Simulation summary

1. out-diffusion of S at the hexagonal MoSi2(10-11) surface terminated by Si, areal density 1.4 S atoms/nm², from the strongest binding site no more than 2.15 Å below the surface to the strongest one on it: BEEF-vdW + harmonic transition-state theory on rescaled rev-vdW-DF2 geometries and vibrations (remark: not checked against measurements; a host atom moved far off its site; metastable, as a structure with a displaced host atom lies over 1 eV lower; a lower minimum on the inner side makes the barrier from there higher; the saddle leads to a state with a displaced host atom) log10 of the rate constant in s⁻¹ (200 °C) 12.3, log10 of the rate constant in s⁻¹ (300 °C) 12.4, log10 of the rate constant in s⁻¹ (400 °C) 12.5
2. amorphous-phase Ta2O5, reaction Ta-O + H2S → Ta-SH + H-O of one molecule with one Ta-O bond, a single 1.94 Å bond, picked for its low product energy, between the attacked Ta (bound to 6 O) and the leaving O (bound to 2 Ta, bond angle 133°): transition-state theory on r2SCAN+rVV10 (remark: not checked against measurements; a learned potential made the glass; other bonds change too; may be several orders of magnitude too high; the search is unsure in glasses with a metal; includes the molecule's move from another atom, where it may react more easily; the attacked bond doesn't fully break; a higher saddle may lie on the way; no tunnelling or back reaction) log10 of the rate constant in s⁻¹ (once the molecule is beside the bond, 25 °C) -46.8
3. near-surface P diffusion into the Si-terminated Mo3Si(110) slab, 1.5 phosphorus atoms nm⁻², surface to subsurface (depth ≤ 2.15 Å), most stable site in each region: RPBE + harmonic transition-state theory on rescaled rev-vdW-DF2 geometries and vibrations (remark: not checked against measurements; the saddle leads to a state with a displaced host atom) log10 of the rate constant in s⁻¹ (200 °C) -20.2, log10 of the rate constant in s⁻¹ (300 °C) -14.5, log10 of the rate constant in s⁻¹ (400 °C) -10.6
4. O migration toward the interior of CoAl at its Al/Co-terminated (110) facet, 4.4 oxygen adatoms per square nanometer (3 per cell), all left on the surface but the most weakly bound, which moves from its best surface site to its best buried site no deeper than 2.15 Å: RPBE + harmonic transition-state theory on rescaled rev-vdW-DF2 geometries and vibrations (remark: not checked against measurements; a lower route may have been missed; the saddle leads to a state with another adatom moved) log10 of the rate constant in s⁻¹ (200 °C) -12.1, log10 of the rate constant in s⁻¹ (300 °C) -7.7, log10 of the rate constant in s⁻¹ (400 °C) -4.6
5. amorphous SiO2 with one OH group to six Si (modelled as Si36O75H6), reaction Si-OH + H2S → Si-SH + H2O of one molecule with one Si-OH bond, at one 1.61 Å bond picked for a low transition state, with the attacked Si bonded to 4 O, and the leaving O to 1 H and 1 Si at an angle of 125° to the bond: transition-state theory on r2SCAN+rVV10 (remark: not checked against measurements; the glass is a bond-switching model; may be several orders of magnitude too high; the highest of 2 saddles; no tunnelling or back reaction) log10 of the rate constant in s⁻¹ (once the molecule is beside the bond, 25 °C) -15.2, log10 of the rate per bond in s⁻¹ (in equilibrium with the gas at 1 bar, 25 °C) -17.1
6. F migration toward the interior of NiSi at its Ni/Si-terminated (111) facet, axes b < a < c, the most weakly bound atom of an adsorbed layer of 5.2 F atoms/nm² (4 per cell), with the others left on the surface, from its most stable site on the surface to that up to 2.15 Å deep: rev-vdW-DF2 + harmonic transition-state theory (remark: not checked against measurements; a whole plane shifted sideways, so it may depend on the slab's size; the saddle leads to a state with another adatom moved) log10 of the rate constant in s⁻¹ (200 °C) -31.7, log10 of the rate constant in s⁻¹ (300 °C) -24.0, log10 of the rate constant in s⁻¹ (400 °C) -18.6
7. outward diffusion of O at the Ru(0001) surface, the most weakly bound atom of an adsorbed layer of 10.5 O atoms/nm² (6 per cell), with the others left on the surface, from its most stable site 2.15 to 4.3 Å deep to that up to 2.15 Å deep: BEEF-vdW + harmonic transition-state theory on rescaled rev-vdW-DF2 geometries and vibrations (remark: not checked against measurements) log10 of the rate constant in s⁻¹ (200 °C) 0.8, log10 of the rate constant in s⁻¹ (300 °C) 2.9, log10 of the rate constant in s⁻¹ (400 °C) 4.5
8. gas-phase reaction CF2C(OH)CHC(CF3)OH → CF2CCHC(CF3)O + H2O: transition-state theory on PBE0-D3(BJ) with Lindemann falloff (remark: the same calculation in ωB97M-V missed its lab check on main-group rates) log10 of the rate constant in s⁻¹ (300 °C, in 100 Pa of N2) -3.6
9. hydrogenated amorphous silicon carbide (SiC:H) with 42% H (modelled as Si40C44H60), reaction Si-C + HCl → Si-Cl + H-C of one molecule with one Si-C bond, at one 1.88 Å bond picked as typical, with the attacked Si bonded to 4 C, and the leaving C to 2 H and 2 Si at angles of 107°, 108° and 111° to the bond: transition-state theory on r2SCAN+rVV10 (remark: not checked against measurements; the glass is a bond-switching model; may be several orders of magnitude too high; no tunnelling or back reaction) log10 of the rate constant in s⁻¹ (once the molecule is beside the bond, 25 °C) -29.2, log10 of the rate per bond in s⁻¹ (in equilibrium with the gas at 1 bar, 25 °C) -31.3
10. migration of the H atom deeper into Mo at its (110) surface, weakest-bound H adatom, 10.7/nm² coverage (6 per cell), rest still adsorbed on the surface, transfer from the most stable surface site to the most stable site at most 2.15 Å deep, no tunneling correction: rev-vdW-DF2 + harmonic transition-state theory (remark: not checked against measurements; rough, as the saddle is mainly a motion of other atoms; the saddle leads to a state with another adatom moved) log10 of the rate constant in s⁻¹ (200 °C) 1.0, log10 of the rate constant in s⁻¹ (300 °C) 3.1, log10 of the rate constant in s⁻¹ (400 °C) 4.6
11. amorphous-phase GeSe, reaction Ge-Se + HF → Ge-F + H-Se of one molecule with one Ge-Se bond, attack on Ge bonded to 2 Se and 2 Ge, at one 2.37 Å bond chosen for a low-energy TS, the leaving Se linking 2 Ge at 113°: transition-state theory on r2SCAN+rVV10 (remark: not checked against measurements; a learned potential made the glass; other bonds change too; may be several orders of magnitude too high; the highest of 2 saddles; the attacked bond doesn't fully break; no tunnelling or back reaction) log10 of the rate constant in s⁻¹ (once the molecule is beside the bond, 25 °C) 4.3, log10 of the rate per bond in s⁻¹ (in equilibrium with the gas at 1 bar, 25 °C) 3.4
12. inward diffusion of O at the Si/Ti-terminated C54-TiSi2(131) surface, axes a < b < c, the most weakly bound atom of an adsorbed layer of 9.5 O atoms/nm² (7 per cell), with the others left on the surface, from its most stable site on the surface to that up to 2.15 Å deep: RPBE + harmonic transition-state theory on rescaled rev-vdW-DF2 geometries and vibrations (remark: not checked against measurements) log10 of the rate constant in s⁻¹ (200 °C) 0.8, log10 of the rate constant in s⁻¹ (300 °C) 2.9, log10 of the rate constant in s⁻¹ (400 °C) 4.4
13. out-diffusion of nitrogen at the stepped (211) surface of iridium, 5.5 N/nm² adlayer (4/cell), weakest-bound atom, 2.15–4.3 Å deep → subsurface ≤ 2.15 Å deep, most stable site of each range, rest on the surface: RPBE + harmonic transition-state theory on rescaled rev-vdW-DF2 geometries and vibrations (remark: not checked against measurements) log10 of the rate constant in s⁻¹ (200 °C) -3.5, log10 of the rate constant in s⁻¹ (300 °C) -0.5, log10 of the rate constant in s⁻¹ (400 °C) 1.5
14. amorphous-phase GeO2, reaction Ge-O + NH3 → Ge-NH2 + H-O of one molecule with one Ge-O bond, at a representative 1.76 Å bond whose attacked Ge binds O at 1.74, 1.75, 1.76 and 1.77 Å and whose leaving O binds 2 Ge at 126° to the bond: transition-state theory on r2SCAN+rVV10 (remark: not checked against measurements; a learned potential made the glass; other bonds change too; may be several orders of magnitude too high; the highest of 2 saddles; includes the molecule's move from another atom, where it may react more easily; rough, as the saddle's unstable mode wasn't resolved; the attacked bond doesn't fully break; a higher saddle may lie on the way; no tunnelling or back reaction) log10 of the rate constant in s⁻¹ (once the molecule is beside the bond, 25 °C) -17.1
15. F diffusion into the stepped Rh(211) surface, 5.6 fluorine adatoms per square nanometer (4 per cell), all left on the surface but the most weakly bound, which moves from its best surface site to its best buried site no deeper than 2.15 Å: BEEF-vdW + harmonic transition-state theory on rescaled rev-vdW-DF2 geometries and vibrations (remark: not checked against measurements; the saddle leads to a state with a displaced host atom) log10 of the rate constant in s⁻¹ (200 °C) -32.0, log10 of the rate constant in s⁻¹ (300 °C) -24.2, log10 of the rate constant in s⁻¹ (400 °C) -18.8
16. inward diffusion of P at the Si-terminated tetragonal WSi2(112) surface, 1.2 P atoms/nm², from its most stable site on the surface to that up to 2.15 Å deep: r2SCAN+rVV10 + harmonic transition-state theory on rescaled rev-vdW-DF2 geometries and vibrations (remark: not checked against measurements; rough, as the saddle is mainly a motion of other atoms; the saddle leads to a state with a displaced host atom) log10 of the rate constant in s⁻¹ (200 °C) -42.5, log10 of the rate constant in s⁻¹ (300 °C) -32.9, log10 of the rate constant in s⁻¹ (400 °C) -26.1